Simulation summary

Compound, Space group, Method, Remark, Result, experiment
CaGe(BO3)2, R-3, DFT-HSE06, -, high-frequency dielectric constant 3.01; refractive index 1.73; linear birefringence 0.115; normal-incidence reflectance below the band gap 0.072; αel 9.58 Å³ per formula unit, -
BaAu2SiSe4, #23, r2SCAN and r2SCAN+rVV10, -, high-frequency dielectric constant 6.83; ε0 − ε∞ 5.74; refractive index 2.61; linear birefringence 0.296; normal-incidence reflectance below the band gap 0.199; αel 34.0 Å³ per formula unit, -
LiNbO3-type ZnSnO3, -, DFT-HSE06, -, high-frequency dielectric constant 4.05; refractive index 2.01; linear birefringence 0.034; normal-incidence reflectance below the band gap 0.113; αel 6.77 Å³ per formula unit, -
HfSn(BO3)2, #148, DFT-r2SCAN, -, high-frequency dielectric constant 4.12; ε0 − ε∞ 69.7; refractive index 2.03; linear birefringence 0.089; normal-incidence reflectance below the band gap 0.116; αel 14.7 Å³ per formula unit, -
Ca10(PO4)6Se, #147, DFT-r2SCAN, -, high-frequency dielectric constant 2.98; ε0 − ε∞ 10.6; refractive index 1.73; linear birefringence 0.006; normal-incidence reflectance below the band gap 0.071; αel 50.6 Å³ per formula unit, -
UH12C8O6, #2, r2SCAN and r2SCAN+rVV10, -, high-frequency dielectric constant 2.89; ε0 − ε∞ 1.31; refractive index 1.70; linear birefringence 0.168; normal-incidence reflectance below the band gap 0.067; αel 22.0 Å³ per formula unit, -
Ba2MnUO6, #225, r2SCAN+U and HSE06, has imaginary modes, high-frequency dielectric constant 4.43; refractive index 2.10; linear birefringence 0.000; normal-incidence reflectance below the band gap 0.127; αel 19.4 Å³ per formula unit; maximum polar-mode LO frequency ωLO 665 cm⁻¹, -
La4NS3Cl3, P63mc, DFT-r2SCAN, -, high-frequency dielectric constant 5.17; ε0 − ε∞ 11.1; refractive index 2.27; linear birefringence 0.074; normal-incidence reflectance below the band gap 0.152; αel 37.8 Å³ per formula unit, -
AgNiCrF6, #163, DFT-HSE06, -, high-frequency dielectric constant 2.41; refractive index 1.55; linear birefringence 0.051; normal-incidence reflectance below the band gap 0.047; αel 9.31 Å³ per formula unit, -
Ba2SrSeO6, #225, DFT-HSE06, -, high-frequency dielectric constant 3.67; refractive index 1.92; linear birefringence 0.000; normal-incidence reflectance below the band gap 0.099; αel 16.5 Å³ per formula unit, -
BiZnO3, R3, DFT-HSE06, -, high-frequency dielectric constant 5.58; refractive index 2.36; linear birefringence 0.146; normal-incidence reflectance below the band gap 0.164; αel 9.14 Å³ per formula unit, -
Ca3Ta2O8, I41/a, DFT-r2SCAN, -, high-frequency dielectric constant 3.88; ε0 − ε∞ 14.3; refractive index 1.97; linear birefringence 0.006; normal-incidence reflectance below the band gap 0.107; αel 20.0 Å³ per formula unit, -
alpha-AgVO3, -, DFT-r2SCAN, -, high-frequency dielectric constant 4.96; ε0 − ε∞ 4.24; refractive index 2.23; linear birefringence 0.245; normal-incidence reflectance below the band gap 0.145; αel 9.80 Å³ per formula unit, -
Ni3O4, #65, PBEsol+U, -, high-frequency dielectric constant 6.66; ε0 − ε∞ 3.62; refractive index 2.58; linear birefringence 0.629; normal-incidence reflectance below the band gap 0.195; αel 10.9 Å³ per formula unit, -
Fe3B7O13I, R3c, DFT-HSE06, -, high-frequency dielectric constant 3.47; refractive index 1.86; linear birefringence 0.008; normal-incidence reflectance below the band gap 0.091; αel 24.9 Å³ per formula unit, "Fe3B7O13I (boracite): size of the birefringence = 0.002 (single crystal, 298 K, switchable, sign reverses on 180° ferroelectric switching, light along polar axis)"
GaNbO4, #12, DFT-r2SCAN, -, high-frequency dielectric constant 4.22; ε0 − ε∞ 10.9; refractive index 2.05; linear birefringence 0.122; normal-incidence reflectance below the band gap 0.119; αel 9.22 Å³ per formula unit, -
Sr3(AsO4)2, #166, DFT-r2SCAN, has imaginary modes, high-frequency dielectric constant 3.15; refractive index 1.78; linear birefringence 0.017; normal-incidence reflectance below the band gap 0.078; αel 18.0 Å³ per formula unit; maximum polar-mode LO frequency ωLO 934 cm⁻¹, -
Ga2V3O8, #15, DFT-HSE06, -, high-frequency dielectric constant 4.60; refractive index 2.14; linear birefringence 0.167; normal-incidence reflectance below the band gap 0.132; αel 18.2 Å³ per formula unit, -
cubic KY3F10, -, DFT-HSE06, -, high-frequency dielectric constant 2.26; refractive index 1.50; linear birefringence 0.000; normal-incidence reflectance below the band gap 0.040; αel 13.6 Å³ per formula unit, "refractive index = 1.4856 (cubic, at 600 nm, 300 K)"
TmOI, #129, r2SCAN and r2SCAN+rVV10, -, high-frequency dielectric constant 4.50; ε0 − ε∞ 7.65; refractive index 2.12; linear birefringence 0.182; normal-incidence reflectance below the band gap 0.129; αel 8.73 Å³ per formula unit, -
Zn3BeSe4, #121, DFT-HSE06, -, high-frequency dielectric constant 5.91; refractive index 2.43; linear birefringence 0.010; normal-incidence reflectance below the band gap 0.174; αel 25.1 Å³ per formula unit, -
RbAuO2, #63, DFT-r2SCAN, -, high-frequency dielectric constant 3.35; ε0 − ε∞ 2.50; refractive index 1.83; linear birefringence 0.674; normal-incidence reflectance below the band gap 0.086; αel 9.08 Å³ per formula unit, -
NaLiYb2F8, #63, DFT-HSE06, -, high-frequency dielectric constant 2.18; refractive index 1.48; linear birefringence 0.005; normal-incidence reflectance below the band gap 0.037; αel 9.90 Å³ per formula unit, -
Cu2MgSiSe2S2, #42, DFT-r2SCAN, -, high-frequency dielectric constant 6.59; ε0 − ε∞ 2.20; refractive index 2.57; linear birefringence 0.135; normal-incidence reflectance below the band gap 0.193; αel 25.1 Å³ per formula unit, -
orthoferrite EuFeO3, #62, DFT-HSE06, -, high-frequency dielectric constant 5.29; refractive index 2.30; linear birefringence 0.017; normal-incidence reflectance below the band gap 0.155; αel 8.16 Å³ per formula unit, -
Mg2P2Se6, #148, r2SCAN and r2SCAN+rVV10, -, high-frequency dielectric constant 6.05; ε0 − ε∞ 2.61; refractive index 2.46; linear birefringence 0.448; normal-incidence reflectance below the band gap 0.178; αel 35.8 Å³ per formula unit, -
phosgenite-type Pb2(CO3)Br2, -, DFT-HSE06, -, high-frequency dielectric constant 4.67; refractive index 2.16; linear birefringence 0.042; normal-incidence reflectance below the band gap 0.135; αel 21.1 Å³ per formula unit, -
ZnMnO2, #33, r2SCAN+U and HSE06, -, high-frequency dielectric constant 3.84; ε0 − ε∞ 4.57; refractive index 1.96; linear birefringence 0.016; normal-incidence reflectance below the band gap 0.105; αel 5.84 Å³ per formula unit, -
W2MoTe4Se2, #156, DFT-HSE06, -, high-frequency dielectric constant 12.9; refractive index 3.58; linear birefringence 1.526; normal-incidence reflectance below the band gap 0.318; αel 42.2 Å³ per formula unit, -
BaDyFe4O7, #1, r2SCAN+U and HSE06, -, high-frequency dielectric constant 4.39; ε0 − ε∞ 14.5; refractive index 2.09; linear birefringence 0.129; normal-incidence reflectance below the band gap 0.125; αel 22.8 Å³ per formula unit, -
double perovskite LiLa2OsO6, -, r2SCAN and HSE06, -, high-frequency dielectric constant 4.75; ε0 − ε∞ 18.2; refractive index 2.18; linear birefringence 0.041; normal-incidence reflectance below the band gap 0.138; αel 16.5 Å³ per formula unit, -
Mg2GaCr3S8, #166, r2SCAN and HSE06, -, high-frequency dielectric constant 6.44; ε0 − ε∞ 4.09; refractive index 2.54; linear birefringence 0.072; normal-incidence reflectance below the band gap 0.189; αel 40.9 Å³ per formula unit, -